First-principles data

Crystal & Symmetry & Theory & Result \\
\hline
Pd₄AgTe & P2₁/m, monoclinic & r2SCAN+rVV10 & density ρ 10.94 g/cm^3; decomposition energy ΔE_d (compound minus competing phases) 12 meV per atom; atomization energy per atom 4.12 eV atom⁻¹; electronic DOS g(E_F) 0.46 per eV per atom \\
La₃N₂Cl₃ & Cmmm, orthorhombic & r2SCAN+rVV10 & density ρ 4.76 g/cm^3; decomposition energy ΔE_d (compound minus competing phases) 26 meV per atom; atomization energy per atom 5.60 eV atom⁻¹ \\
Ge₃P₄ & P-43m, cubic & r2SCAN+rVV10 & density ρ 4.03 g/cm^3; decomposition energy ΔE_d (compound minus competing phases) 35 meV per atom; atomization energy per atom 3.75 eV atom⁻¹ \\
Ti₄CrC₄ & I4/m, tetragonal & r2SCAN & density ρ 4.90 g/cm^3; decomposition energy ΔE_d (compound minus competing phases) 81 meV per atom; atomization energy per atom 6.64 eV atom⁻¹; electronic DOS g(E_F) 0.25 per eV per atom \\
Co9FeO20 & P-1 & r2SCAN+U+rVV10 & density ρ 5.02 g/cm^3; decomposition energy ΔE_d (compound minus competing phases) 220 meV per atom \\
Zr₄Ir & I4/m, tetragonal & BEEF-vdW & density ρ 8.81 g/cm^3; decomposition energy ΔE_d (compound minus competing phases) 34 meV per atom; electronic DOS g(E_F) 1.14 per eV per atom \\
Zr₄ZnO₂ & Cmcm, orthorhombic & r2SCAN & density ρ 7.10 g/cm^3; decomposition energy ΔE_d (compound minus competing phases) 83 meV per atom; atomization energy per atom 5.97 eV atom⁻¹; electronic DOS g(E_F) 0.40 per eV per atom \\
Mn₂Fe₃Al₄ & I4/mmm, tetragonal & r2SCAN & density ρ 5.48 g/cm^3; decomposition energy ΔE_d (compound minus competing phases) 55 meV per atom; atomization energy per atom 4.09 eV atom⁻¹; electronic DOS g(E_F) 0.55 per eV per atom \\